First-principles data

As measured, LiI (NaCl type, Fm-3m) has a refractive index of 1.955 (at 589 nm, 291 K). As measured, LiI (phase not stated) has an electronic permittivity of 3.8 (square of refractive index). With r2SCAN and r2SCAN+rVV10, we obtain for hexagonal lithium iodide an electronic contribution to the dielectric constant of 3.07, an ionic permittivity of 1.69, an optical refractive index of 1.75, an optical birefringence of 0.009, a sub-gap reflectivity R of 0.075 and a clamped-ion polarisability of 6.25 Å³ per formula unit.

Calculations on Ag2AlF5 [Immm] with r²SCAN yield an electronic contribution to the dielectric constant of 2.64, an ionic permittivity of 4.19, an optical refractive index of 1.62, an optical birefringence of 0.059, a sub-gap reflectivity R of 0.057 and a clamped-ion polarisability of 8.70 Å³ per formula unit.